First-principles data

Compound, Symmetry, Case, Functional, Remark, Result
Pd7WAl16, P4/mmm, far pair, AM05, doubtful: it includes the strain energy of another functional's geometry, pair association energy (negative favors association) -0.154 eV
ordered InP₀.₅Sb₀.₅, "P1, No. 1", "neutral antimony vacancy (site 1 of 2), 36-atom simulation cell", r²SCAN, -, average displacement of first-nearest-neighbor atoms away from the defect site -0.330 Å; largest host-atom relaxation distance 0.865 Å
RhPt2Bi4, C2/m, "(001) surface, 12.1 Å film", vdW-DF2, doubtful: it includes the strain energy of another functional's geometry, E_surf 0.85 J m-2
PdPt₂Si₄, "R3̄m, No. 166", "neutral silicon vacancy (6-fold site), 28-atom simulation cell", r²SCAN, -, "near-Fermi-level density of states (DOS, window half-width ≈ 0.4 eV) 0.295 states/eV per atom"